Computed values

| Compound | System | Theory | Remark | FS energy vs. lone neutral passivated center and H₂(g) [eV] |
|---|---|---|---|---|
| (Ga2Al)≡N• dangling bond near the Si₃N₄/polar Al₀.₂₅Ga₀.₇₅N interfaces | 1.0 Å into the Al0.25Ga0.75N from interface 2, the N face, (000-1), of Al0.25Ga0.75N against Si3N4, total charge 0, reaction: N-H + H′2 → N-H′ + HH′ | hybrid DFT (HSE06) | one path at one site in one model; an end point may not be fully relaxed; the path dips below its end; not checked against measurements | 0.88 |